crystal & case & theory & remark & result \\
\hline
single O-for-Ti substitution 0.6 Å deep in the Si/Ti-terminated C54-TiSi₂(131) slab & a < b < c setting, O relaxes off-site & r²SCAN+rVV10 on rescaled rev-vdW-DF2 geometries & the same calculation in rev-vdW-DF2 missed its lab check on pure metals; metastable, as the impurity lies lower away from the site & formation energy of substitutional O on the Ti site relative to H₂O(g) − H₂(g) and Ti(s) 1.45 eV; solute segregation energy (zero at the corresponding site 4.6 Å deep, negative where this site is more stable) -2.08 eV \\
F_Ti in Al₃Ti(110) (Al-terminated, site depth 1.3 Å) & fluorine relaxes away from the ideal site & rev-vdW-DF2 & this method missed its lab check on pure metals; metastable, as the impurity lies lower away from the site & F_Ti defect formation energy with chemical potentials fixed by gas-phase HF minus ½ H₂ for F and the elemental solid for Ti 0.85 eV; solute segregation energy (zero at the corresponding site 4.0 Å deep, negative where this site is more stable) -0.68 eV \\
Mo(111) with one top-layer Mo atom replaced by W & - & r²SCAN+rVV10 on rescaled rev-vdW-DF2 geometries & the same calculation in rev-vdW-DF2 missed its lab check on pure metals & substitution energy of W for Mo relative to bulk W and bulk Mo 0.48 eV; solute segregation energy (zero at the corresponding site 5.2 Å deep, negative where this site is more stable) 0.45 eV \\
single S_Al defect 1.1 Å beneath the Al-terminated Al₃Ta(110) surface & sulfur relaxes away from the ideal site & rev-vdW-DF2 & this method missed its lab check on pure metals & formation energy of substitutional S on the Al site relative to H₂S(g) − H₂(g) and Al(s) 0.46 eV; solute segregation energy (zero at the corresponding site 4.0 Å deep, negative where this site is more stable) -0.74 eV \\
Si in place of one Mo atom 1.7 Å below the Si-terminated hexagonal MoSi2(10-11) surface & silicon relaxes away from the ideal site & BEEF-vdW on rescaled rev-vdW-DF2 geometries & the same calculation in rev-vdW-DF2 missed its lab check on pure metals & substitution energy of Si for Mo relative to bulk Si and bulk Mo 2.21 eV; solute segregation energy (zero at the corresponding site 4.6 Å deep, negative where this site is more stable) -2.05 eV \\
Cu in place of one Si atom 1.4 Å below the Si-terminated MnP-type RhSi(011) surface & axes b < a < c & rev-vdW-DF2 & this method missed its lab check on pure metals & substitution energy of Cu for Si relative to bulk Cu and bulk Si 2.37 eV; solute segregation energy (zero at the corresponding site 4.2 Å deep, negative where this site is more stable) -0.08 eV \\
Sn-substituted NiAl(110) (one Al replaced in the terminating Al/Ni plane) & - & r²SCAN+rVV10 on rescaled rev-vdW-DF2 geometries & the same calculation in rev-vdW-DF2 missed its lab check on pure metals & substitutional defect formation energy with chemical potentials from solid α-Sn and solid Al 0.05 eV; solute segregation energy (zero at the corresponding site 4.2 Å deep, negative where this site is more stable) -1.64 eV \\
Ge substituting for one W atom at a depth of 1.5 Å in W(100) & - & RPBE on rescaled rev-vdW-DF2 geometries & the same calculation in rev-vdW-DF2 missed its lab check on pure metals & substitution energy of Ge for W relative to bulk Ge and bulk W 1.19 eV; solute segregation energy (zero at the corresponding site 4.6 Å deep, negative where this site is more stable) -0.36 eV \\